Simulation summary

compound & system & method & minimum interatomic distance between Cl of the adsorbed molecule and Mo of the substrate surface [angstrom] & Δz of the precursor's Mo from the undisturbed layer's top heavy atom, positive above it [angstrom] & net charge of the adsorbed molecule by Bader charge analysis [e] \\
\hline
Mo(110) (clean surface) & MoCl5 adsorbed on a full inhibitor layer of acetylacetone (enol) (bound by Hacac → C5H7O2* + ½ H2; 3.3 per nm²), less one molecule per cell,, 1.54 nm² cell & r²SCAN+rVV10 & 2.42 & 0.4 & -1.38 \\